Q: What does ωB97X-D3(BJ) give for gaseous SiFCl3⁻ (doublet, anion of: trichlorofluorosilane)?
A: The largest Cl-Si-F angle is 103 degrees.